- dissociation of adsorbed AlCl2I into adsorbed AlCl2 and an adsorbed I atom on Al-terminated γ-TiAl(110): rev-vdW-DF2 (remark: this method puts whole depositions too far uphill) reaction energy relative to isolated adsorbed species, without coadsorbate interactions 0.04 eV
- amorphous InGaZnO4 generated with a cooling rate of 3 K/ps, In atom (bonded to 6 O at 2.08 to 2.32 Å), defect-free, quenched sample 2: r2SCAN with semicore states (remark: such values missed their lab check, which had only other elements; a learned potential made the glass) ¹¹⁵In C_Q 187 MHz
- Si(100)-2×1 fully covered by H–Si–Si–OH dimers with the same orientation along the row, full inhibitor layer of (dimethylamino)trimethylsilane (bound by SiMe3(NMe2) + H* → SiC3H9* + C2H7N), 1.18 nm² cell, 3.4 molecules per nm²: rev-vdW-DF2//r2SCAN+rVV10 (remark: r2SCAN+rVV10 missed its lab check on layers' densities and losses) mean ΔEr per molecule -0.81 eV, reaction energy of re-inserting the least stable molecule into the layer -0.87 eV
- defect of charge +2 consisting of holes self-trapped as a peroxide in an amorphous oxide of indium, gallium and zinc in the atomic ratio 2:1:1, on atoms within a few Å of an O site at the top of the valence band, originally bonded to Zn at 1.90 Å, Ga at 1.97 Å, In at 2.05 Å, Fermi level at the conduction band minimum, against the perfect film: DFT-r2SCAN (remark: a learned potential made the glass; not checked against measurements, and a related check on crystals missed; one site in one model; the holes would rather be in the valence band) charged-state formation energy (q = +2) 2.65 eV